First-principles data

formula  symmetry  case  theory  remark  formation energy [eV/atom]  experiment
ordered Hf₀.₅Ti₀.₂₅Zr₀.₂₅S₂  P2/m, No. 10  -  PBE+rVV10L  doubtful: it includes the strain energy of another functional's geometry  -1.5  -
CuZnAsBr  R3m  sheet, 1 layer  LDA  doubtful: it includes the strain energy of another functional's geometry  -0.2  -
ordered CrI₀.₅Br₂.₅  -  sheet  vdW-DF2  doubtful: it includes the strain energy of another functional's geometry  -1.0  -
Ga₃NAs₂  Cm, No. 8  -  PBE  -  -0.2  -
MnP-type cobalt monophosphide  -  -  MACE-MPA-0 (machine-learned potential)  -  -0.6  formation enthalpy -125.6 kJ/mol (298 K, relative to white phosphorus)
thortveitite-type cadmium pyrovanadate  -  -  PBEsol  -  -2.0  -
ordered Ga₀.₅Al₀.₅P₀.₈₇₅As₀.₁₂₅  P3m1, No. 156  -  MACE-MPA-0 (machine-learned potential)  -  -0.5  -
CdIn4As4S  R3m  -  PET-OMAD-S (machine-learned potential)  -  -0.3  -
W₂MoSi₆  C222, No. 21  -  RPBE  doubtful: it includes the strain energy of another functional's geometry  -0.3  -
TiIn  Imma, No. 74  -  PBEsol  -  -0.1  -
1T-tin diselenide  P-3m1, No. 164  sheet, 1-layer slab  PBEsol+D3  -  -0.3  -
Y2Ni2BiSb  R3m  -  PBE  -  -0.8  -
W4S4Se3Te  Pm  -  r2SCAN+rVV10  -  -0.7  -
ordered K₀.₇₅Li₀.₂₅Ge  Pnma, No. 62  -  PBEsol  -  -0.3  -
HfTa3Se8  Pmmm  -  r²SCAN  doubtful: it includes the strain energy of another functional's geometry  -0.9  -
SrCdGeTe₄  P-42m, No. 111  -  PBEsol+D3  doubtful: it includes the strain energy of another functional's geometry  -0.6  -
K₂LaScNb₄O₁₂  I4/mmm, No. 139  -  PBEsol  doubtful: it includes the strain energy of another functional's geometry  -2.6  -
Sr₂HfRuO₆  I4/m, No. 87  -  PBE  -  -2.6  -
NaHg₂SI  P4/mmm, No. 123  -  PBE  -  -0.4  -
TiPdSi₂  Pmc2₁, No. 26  -  PBEsol  -  -0.5  -
Ta₃Hf₂MnSb₂  Pm, No. 6  -  SevenNet-l3i5 (machine-learned potential)  -  -0.1  -
VTiTaC₃  I4mm, No. 107  -  PET-OMAD-S (machine-learned potential)  -  -0.7  -
TaIrS4  Pmn21  sheet, 1 layer  PET-OMat-S+D3(BJ) (machine-learned potential)  -  -0.8  -
Hf3Zr2S10  C2/m  sheet, 1 layer  PET-MAD-S 1.6+D3(BJ) (machine-learned potential)  -  -1.8  -
ordered Al₀.₁₂₅In₀.₁₂₅Ga₀.₇₅Sb₀.₇₅As₀.₂₅  Imm2, No. 44  -  PBEsol  doubtful: it includes the strain energy of another functional's geometry  -0.1  -
Pt₃Ni₄  C2/m, No. 12  -  PBE  -  0.0  -
MnNbAs2  P-3m1  -  MACE-MPA-0 (machine-learned potential)  -  -0.4  -
fluorite-type PtGa2  Fm-3m  -  PBEsol  -  -0.6  -
Hf₄PtS₈Te₂  -  sheet  r2SCAN+rVV10  -  -1.3  -
SnCSi₆  Pm, No. 6  -  PBEsol  -  0.2  -
Th2S3-type titanium(III) oxide  -  -  PBE  -  -2.9  Ti2O3 (II): formation enthalpy -367 kcal/mol, or -3.18 eV/atom (298 K)
Sr₂ZrSnO₆  I4/m, No. 87  -  PBEsol  -  -2.9  -